With rev-vdW-DF2, we obtain for HfCl4 adsorbed on a bare TaC(100) slab (not dissociated, surface concentration 0.78E14 cm-2) a shortest Hf-C bond length between adsorbate and surface of 2.09 Å.
Calculations on HfCl4 on the clean C(100) (2×1) surface, dimers symmetric (not dissociated, surface concentration 0.99E14 cm-2) with r2SCAN+rVV10 (remark: a lower magnetic state wasn't used) yield a shortest Hf-C bond length between adsorbate and surface of 2.33 Å, a shortest Cl-C bond length between adsorbate and surface of 1.84 Å and a largest-magnitude change in Hf-Cl bond length on adsorption (signed) of 0.397 Å.